Calculated properties

compound, symmetry, system, method, remark, result
In_Bi in free-standing monolayer BiOCl, -, -, DFT-HSE06, "such sites, shapes and spins missed their lab check", "net spin moment (charge -1) 1 μB; distance from the In atom to its nearest neighbour, O (charge -1) 2.32 Å; Bader charge of the In atom (charge -1) 1.42 e; net spin moment (charge -2) 0.0 μB; distance from the In atom to its nearest neighbour, O (charge -2) 2.84 Å; Bader charge of the In atom (charge -2) 0.85 e"
amorphous Al2O3 with 7.2 OH/nm², -, "H2O adsorbed on a full inhibitor layer of bis(dimethylamino)dimethylsilane (bound by SiMe2(NMe2)2 + H* → SiC4H12N* + C2H7N; 1.8 per nm²), 1.11 nm² supercell", ωB97M-V//r2SCAN+rVV10, r2SCAN+rVV10 missed its lab check on layers' densities and losses; one patch of a glass that a learned potential made; the slab has a lower form, molecular adsorption energy (negative if bound) -0.86 eV
elementary step CH2* → CH* + H* at the Co/Si-terminated (100) surface of CoSi, -, -, rev-vdW-DF2, this method missed its lab check, activation barrier from the adsorbed reactant 0.61 eV
amorphous-phase Al2SiO5, -, "reaction Si-O + NH3 → Si-NH2 + H-O of one molecule with one Si-O bond, at one 1.61 Å bond picked for a low transition state, with the attacked Si bonded to 4 O, and the leaving O to 1 Si and 1 Al at an angle of 122° to the bond, in the product", r2SCAN+rVV10, a learned potential made the glass; other bonds change too; the attacked bond doesn't fully break, Bader charge of the attacked Si 3.24 e; Bader charge of the leaving O -1.49 e; Bader charge of the molecule's N -1.63 e; Bader charge of the transferred H 0.65 e
clean W(110), -, "reaction Hf(NO3)4 → HfN4O12* (with its ring open) at a full inhibitor layer of bis(dimethylamino)dimethylsilane (bound by SiMe2(NMe2)2 → SiC4H12N* + C2H6N*; 1.3 per nm²), less one molecule per cell,, 10 Pa gas pressure, 1.48 nm² cell", transition-state theory on rev-vdW-DF2//r2SCAN+rVV10, "not checked against measurements; a product has no bond to the surface, and might desorb; an upper limit; other bonds change too; with estimated vibrations", "log10 of the net rate per site in s⁻¹, ignoring competing reactions (150 °C) 4.1; log10 of the net rate per site in s⁻¹, ignoring competing reactions (250 °C) 4.0; log10 of the net rate per site in s⁻¹, ignoring competing reactions (350 °C) 4.0"
the gas-phase dissociative ionization e⁻ + BCl(OMe) → BCl + OCH3⁺ (rearranged) + 2 e⁻, -, -, ωB97M-V//ωB97X-D3(BJ), not checked against measurements, thermochemical threshold energy at 0 K 11.17 eV
interstitial H in amorphous In2O3, -, "180-atom sample no. 7, Fermi level at the conduction band minimum, against ½H2", DFT-r2SCAN, a learned potential made the glass; not checked against measurements; includes a lasting rearrangement of the glass, "formation energy at the most stable site (charge -1, as a hydroxyl beside two trapped electrons) 0.23 eV"
YSi, Cmcm, "jump of one host Y atom into a neighboring Y vacancy, 3.84 Å jump with fractional vector 0, 0, -1", DFT-r2SCAN, not checked against measurements, energy barrier 3.15 eV
amorphous indium gallium zinc oxide with an atomic ratio of In:Ga:Zn = 1:1:2, -, "In atom (bonded to 5 O; 2.85 Å from the defect) at interstitial H (charge -1; as a hydroxyl; nearest metals In at 2.5 Å, In at 2.6 Å, Zn at 2.6 Å, Zn at 2.8 Å and In at 2.9 Å)", DFT-r2SCAN, "such values missed their lab check, which had only other elements; a learned potential made the glass; metals trap two of the electrons, and in HSE06 such forms are almost never as stable as charge +1", quadrupole coupling C_Q of ¹¹⁵In -341 MHz; field-gradient asymmetry η 0.80
"shorted SrIrO3(001)/KNbO3(001)/SrIrO3(001) MFM stack (tetragonal P4mm ferroelectric, IrO2 electrode termination)", -, "17 cation planes thick, ending in KO, cubic perovskite SrIrO3 strained to fit the film, abrupt single-domain model, planes counted from the interface that the polarization points away from", r2SCAN+rVV10, not checked against measurements, density of states at the Fermi level in cation plane 13 1.4e-05 per eV per cation; density of states at the Fermi level in cation plane 14 0.0010 per eV per cation; density of states at the Fermi level in cation plane 15 0.0014 per eV per cation; density of states at the Fermi level in cation plane 16 0.029 per eV per cation; density of states at the Fermi level in cation plane 17 0.013 per eV per cation
rutile SnO2, P42/mnm, Ga on Sn's site, DFT-r2SCAN, -, unpaired electrons (charge +1) 0.0; unpaired electrons (charge 0) 1; unpaired electrons (charge -1) 0.0
the reaction H2* + Cl* → HCl* + H* on Al/Sc-terminated Al3Sc(111), -, -, rev-vdW-DF2, -, H-H distance in the transition state (breaking bond) 1.11 Å; H-Cl distance in the transition state (forming bond) 1.50 Å; magnitude of the transition state's imaginary frequency (rigid slab) 343 cm-1; net Bader charge on the adsorbate in the transition state -0.86 e; zero-point correction to the forward barrier -0.10 eV
Ru(CH2CHCH2)(CH2CHCH)* → Ru(CH2CHCH2)* + CH2CHCH* on Ru(0001), -, -, RPBE//rev-vdW-DF2, -, activation barrier from the adsorbed reactant 0.17 eV
bare Mo(110), -, "reaction Mo(PhEt)2 → C16H19Mo* + H* (by C-H scission; Mo(PhEt)2 = bis(ethylbenzene)molybdenum) at a full inhibitor layer of pyridine (bound by pyridine → C5H4N* + ½ H2; 4.6 per nm²), less one molecule per cell,, 1.54 nm² cell, gas at 10 Pa", transition-state theory on optB88-vdW//r2SCAN+rVV10, not checked against measurements; a spectator ligand has slipped on or left its metal; with estimated vibrations, Arrhenius activation energy of the reaction from the adsorbed state (250 °C) 1.43 eV; log10 of the rate constant of the reaction from the adsorbed state in s⁻¹ (250 °C) -1.3; log10 of the reverse rate constant in s⁻¹ (250 °C) 1.6
InGaZnO4 with an amorphous structure, -, "O atom (bonded to 2 In and 2 Zn; 3.91 Å from the defect) at interstitial H (charge +1; as a hydroxyl; nearest metals In at 2.4 Å, In at 2.7 Å, Zn at 2.8 Å, Ga at 2.8 Å and In at 2.9 Å)", DFT-r2SCAN, "not checked against measurements; a learned potential made the glass; without the cell's charged background, about 0.2 eV higher per unit of positive charge; with the core hole its sign may differ", initial-state O 1s binding-energy shift (relative to its element's mean in the defect-free film) 0.05 eV; initial-state O 1s binding-energy shift (relative to the same atom without the defect) 0.16 eV
Si (Fd-3m) doped with 1.85 at.% substitutional Sb (9.2×10²⁰ cm⁻³), -, "neutral dopants in a periodic supercell, undoped r2SCAN lattice parameters, without SOC", HSE06 on r2SCAN geometries, this method missed its lab check, calculated change in the band gap (undoped host with as many electrons in jellium) -0.031 eV; optical effective mass (undoped host with as many electrons in jellium) 0.352 m_e; unscreened plasma energy (undoped host with as many electrons in jellium) 1.90 eV